Calculated properties

compound & symmetry & theory & mean atomic volume [Å³ per atom] \\
\hline
Bi3In4Sb & P-43m & PET-OMat-S (machine-learned potential) & 39 \\